Computed values

Task: estimate the rev-vdW-DF2//r2SCAN+rVV10 result for the reaction Sc* + 3 F* + 2 CH3SH(g) → Sc vacancy + ScF(SCH3)2(g) + 2 HF(g) at a top Sc atom (originally bonded to 5 F) on 5-fold site on the ScF3(100) surface (1.62 nm² surface cell) (remark: r2SCAN+rVV10 missed its lab check on which materials etch; includes a rearrangement of the surface; the vacancy's form may be peculiar to r2SCAN+rVV10).
Answer: overall reaction energy per atom removed 6.90 eV

Task: estimate the r2SCAN+rVV10 result for the reaction Al* + 3 F* + 2 Hacnac(g) → AlF(acnac)2(g) + 2 HF(g) (acnac = 4-iminopent-2-en-2-olate) at the added Al atom (originally bonded to 5 F) on defective α-AlF3(01-12) surface with one AlF3 added as an ad-unit (1.92 nm² surface cell) (remark: this method missed its lab check on which materials etch).
Answer: overall reaction energy per atom removed 2.61 eV

Q: What does ωB97M-V//r2SCAN+rVV10 give for the reaction Hf* + 4 F* + 4 SiI4(g) → HfI4(g) + 4 SiFI3(g) at the added Hf atom (originally bonded to 6 F) on HfF4(100) with one added HfF4 unit (1.52 nm² cell) (remark: r2SCAN+rVV10 missed its lab check on which materials etch)?
A: The overall reaction energy per atom removed is 1.23 eV.

Task: estimate the ωB97M-V//r2SCAN+rVV10 result for the reaction Hf* + 4 F* + HCl(g) → Hf vacancy + HfF3Cl(g) + HF(g) at a top Hf atom (originally bonded to 6 F; already out on the surface, 6.3 Å from its lattice site) on fluorinated monoclinic HfO2(-111), with 18.3 F per nm² (in a rebuilt form of the surface, 1.31 nm² cell) (remark: r2SCAN+rVV10 missed its lab check on which materials etch; the surface has many rebuilt forms, and lower ones may exist; the surface is metastable, as it has a lower form).
Answer: overall reaction energy per atom removed 2.77 eV